Computed values

C49 TiSi2 in Cmcm was studied in DFT-r2SCAN, where its phonon-limited resistivity at 300 K along the most conductive direction (r2SCAN, with any spin-orbit correction) equals 13.06 μΩ·cm. Within r2SCAN+rVV10, Cd2ZnSe2S in Cmc21 is found to have a formation energy of -0.79 eV atom⁻¹. Within DFT-r2SCAN, SrMn3Al9 in C2/m is found to have a formation energy of -0.24 eV atom⁻¹. Within r2SCAN+rVV10, CsAgCl4 in C2/c is found to have a net magnetic moment μ of 0.00 Bohr magnetons per atom. AlGeO3 in P-31m was studied in DFT-r2SCAN, where its phonon thermal conductivity κph in the direction where it is highest, from the Boltzmann equation with r2SCAN at 300 K equals 50.53 W/(m·K). antimony(III) fluoride in Ama2 was studied in DFT-HSE06, where its HSE06 minimum same-k energy spacing from the lowest conduction band to the next near the conduction band minimum (up to 5 eV) equals 0.23 eV. Within Boltzmann equation in PET-OMat, on a structure that the potential relaxed and DFT didn't, CsTbBeSe3 in Cmcm (temperature: 300) is found to have a coherence (tunnelling) conductivity normalised to total κL at 300 K (BTE, MLIP force constants) of 11.40 %, a MLIP-BTE ratio of four-phonon to total scattering for heat-conducting modes at T = 300 K of 16.4 %, a Λ50 at 300 K (phonon BTE, MLIP) of 8.8 nm, a 300 K lattice thermal conductivity (LTC) along a from the Peierls–Boltzmann equation using a machine-learned potential of 1.20 W/(m·K), a lattice thermal conductivity κb at 300 K from BTE calculations with an ML potential of 0.39 W/(m·K) and a c-axis lattice thermal conductivity at 300 K from the Boltzmann transport equation with a machine-learned potential of 0.85 W/(m·K). Within DFT-r2SCAN, TaGa in Cmcm is found to have a bulk elastic modulus of 184 GPa. MgCoNi in Amm2 was studied in Meep, on r2SCAN, where its extinction ratio of the wire grid at 365 nm equals 22.4 dB and its transmission of the wire grid at 365 nm equals 66 %. Within DFT-r2SCAN, ZnZrNb2O8 in C2/c (temperature: 300) is found to have a phonon thermal conductivity κph in the direction where it is highest, from the Boltzmann equation with r2SCAN at 300 K of 3.24 W/(m·K), a lattice contribution to the thermal conductivity at 300 K (directional average, single isotope per element, r2SCAN + BTE) of 2.51 W/(m·K), a four-phonon contribution to the total scattering rate of heat-carrying phonons at 300 K (BTE, r2SCAN) of 9.0 %, a mean free path above which phonons carry half of the heat at 300 K (Boltzmann transport, r²SCAN) of 4.2 nm, an a-axis lattice thermal conductivity at 300 K (r2SCAN, phonon BTE) of 2.70 W/(m·K) and a b-axis lattice thermal conductivity at 300 K from the Boltzmann transport equation with r2SCAN of 1.63 W/(m·K). KBa4O5 in Immm was studied in r2SCAN+rVV10, where its V/N equals 20.6 Å3/atom. Within DFT-r2SCAN, the (001) surface plane of BaIrIn6 in Immm is found to have a γ_surf of 0.67 J/m2. Within DFT-r2SCAN, CaAg2Al in Pnma is found to have a bulk elastic modulus of 64 GPa. Within r2SCAN, from the optical spectrum, HfTi5N5 in Cm (wavelength: 496, thickness: 10) is found to have a free-carrier plasma frequency ωp of 3.32 eV. aluminium telluride in Cc was studied in DFT-r2SCAN, where its bulk elastic modulus equals 26 GPa. YB in R-3m was studied in G₀W₀@r2SCAN, where its G0W0 electron lifetime at 2 eV equals 2.98 fs, its single-shot GW inelastic MFP of excited electrons at 2 eV equals 1.7 nm, its single-shot GW inelastic MFP of excited electrons at 5 eV equals 0.7 nm, its G0W0 hole lifetime at 2 eV equals 3.0 fs and its inelastic mean free path (IMFP) of 2 eV holes from G₀W₀ equals 1.2 nm. TbOsB2 in Pnma was studied in DFT-r2SCAN, where its shear modulus of elasticity equals 135 GPa and its Young's modulus of elasticity equals 335 GPa. The (10-12) surface plane of ZrTa2C3 in P-3m1 was studied in DFT-r2SCAN, where its γ_surf equals 1.73 J/m2. Within r2SCAN+U, quasi-harmonic to first order, BaMn2O(PO4)2 in C2 is found to have a mean linear thermal expansivity α (r2SCAN+U, T = 300 K) of 6.0 ppm/°C, a mean linear thermal expansion coefficient from 300 to 1000 K calculated with r2SCAN+U of 7.2 ppm/°C, an average Grüneisen parameter at 300 K (r2SCAN+U) of 0.49 and a r2SCAN+U thermal pressure coefficient at 300 K of 1.02 MPa/K. SrB4O7 in Pmn21 was studied in r2SCAN+rVV10, where its shear modulus of elasticity equals 134 GPa and its Young's modulus of elasticity equals 317 GPa. coesite (SiO2) in C2/c was studied in DFT-r2SCAN, where its a-axis lattice thermal conductivity at 300 K (r2SCAN, phonon BTE) equals 9.39 W/(m·K), its b-axis lattice thermal conductivity at 300 K from the Boltzmann transport equation with r2SCAN equals 6.96 W/(m·K), its c-axis lattice thermal conductivity at 300 K from the Boltzmann transport equation with r2SCAN equals 9.23 W/(m·K), its mean free path above which phonons carry half of the heat at 300 K (Boltzmann transport, r²SCAN) equals 46.2 nm, its lattice contribution to the thermal conductivity at 300 K (directional average, single isotope per element, r2SCAN + BTE) equals 9.06 W/(m·K) and its four-phonon contribution to the total scattering rate of heat-carrying phonons at 300 K (BTE, r2SCAN) equals 15.0 %. Measurements on SiO2 (low quartz, P3121) find a thermal conductivity of 10 W/(m K) (single crystal, along c, 298 K). Measurements on SiO2 (α-quartz, P3121) find a thermal conductivity of 7.5 W/(m K) (in the basal plane, 250 K). dinickel germanide in Pnma was studied in r2SCAN, from the Fermi surface, where its ⟨ωp⟩ equals 4.16 eV. MgZn3O4 in Cm was studied in DFT-r2SCAN, where its V/N equals 11.8 Å3/atom. Sr6CdHf(BO3)6 in R-3 was studied in r2SCANh, where its formation energy equals -3.02 eV atom⁻¹.